We ran HISS on the oxygen vacancy with added NH near the interface of amorphous HfO2 on monolayer WSe2 (2.0 Å into the amorphous HfO2 from interface 1) (remark: one site in one model; shallow levels aren't counted) and found that its thermodynamically stable charge state over the entire 1L-WSe2 band gap is 0.00 e.